{"formula": "layered perovskite La2Ti2O7", "sg": "P2_1", "case": "interstitial O (O_{i}), growth conditions giving the lowest defect formation energy", "xc": "r²SCAN with HSE06 band edges", "formation energy with Fermi level in mid gap [eV]": 1.87}
{"formula": "monoclinic Ba4Mg(CN2)4F2", "sg": "P2_1/c", "case": "(001) slab, outermost layer N, subsurface C, BaN (out of BaN2) and BaN2, from the bulk band edges", "xc": "DFT (r2SCAN)", "ionization potential [eV]": 4.83}
{"formula": "tetragonal Hg4BeSe5", "sg": "I-4", "case": "substitutional Br impurity at the Se site (BrSe), Wyckoff position 2c at (0, 0.5, 0.25)", "xc": "r²SCAN+rVV10 with HSE06 band edges", "transition level above valence band (+1/0) [eV]": 0.62, "transition level below conduction band (+1/0) [eV]": 0.00}
{"formula": "Sr2AuAl7", "sg": "P4mm", "case": "(001) surface, ending in Al over 2 Al and Au and, on the other side, ending in Sr over Al", "xc": "DFT (r2SCAN)", "mean surface energy [J/m²]": 1.13, "mean tensile surface stress averaged over directions [N/m]": 0.1}
{"formula": "cubic Ir3Ge7", "sg": "Im-3m", "case": "antimony dissolved at low concentration", "xc": "DFT (r2SCAN)", "remark": "it replaces Ge; with a chemical potential of 0.0 eV for the replaced atom", "heat of solution from its element [eV]": 0.78}
{"formula": "tetragonal Ho2CdGe2", "sg": "P4/mbm", "case": "(110) slab, outermost layer Ho, subsurface 2 Cd", "xc": "DFT (r2SCAN)", "work function [eV]": 3.49}
{"formula": "tetragonal Mg5Rh4Au", "sg": "P4/mmm", "case": "(101) slab, outermost layer MgRh, subsurface MgRh and MgAu", "xc": "DFT (r2SCAN)", "outer atoms move out from slab middle (Mg) [Å]": 0.00, "outer atoms move out from slab middle (Rh) [Å]": -0.32}
{"formula": "hexagonal HfSe", "sg": "P-6m2", "case": "(10-11) slab, outermost layer Hf, subsurface Se", "xc": "DFT (r2SCAN)", "work function [eV]": 3.04}